Simulation summary

L12 PdCu3 (-1% isotropic strain within the (111) plane) was studied in r²SCAN+SOC, where its electronic density of states near the Fermi level (within about 0.2 eV) equals 0.346 states/eV per atom, its mean Fermi speed equals 6.838 10⁵ m/s, its strain-induced change in total energy equals 2.484 meV per atom and its avg. in-plane stress (+ = tension) equals -3.187 GPa.

hexagonal ScRuP [P-62m] was studied in PW91, where its electronic density of states near the Fermi level (within about 0.2 eV) equals 0.330 states/eV per atom.

Within PBEsol, tetragonal Cr2Tl [I4/mmm] (+3% isotropic strain within the (001) plane) is found to have an electronic density of states near the Fermi level (within about 0.2 eV) of 0.998 states/eV per atom, a mean Fermi speed of 2.814 10⁵ m/s, a strain-induced change in total energy of 16.05 meV per atom and an avg. in-plane stress (+ = tension) of 6.147 GPa.

fcc lanthanum [Fm-3m] was studied in LDA (VWN), where its electronic density of states near the Fermi level (within about 0.2 eV) equals 1.843 states/eV per atom and its mean Fermi speed equals 4.559 10⁵ m/s.